Computed values

With HSE06 on r2SCAN geometries, we obtain for a Zn atom (bonded to 4 O; 2.56 Å from the defect) at interstitial H (charge -1; as a hydroxyl; nearest metals Zn at 2.3 Å, Zn at 2.4 Å, Zn at 2.6 Å, Ga at 2.6 Å and Zn at 2.6 Å) in amorphous oxide of Ga and Zn in the atomic ratio 1:5 (remark: such values missed their lab check; a learned potential made the glass; metals trap two of the electrons, and in HSE06 such forms are almost never as stable as charge +1; includes a lasting rearrangement of the glass) a C_Q (e²qQ/h) of ⁶⁷Zn of 21.8 MHz.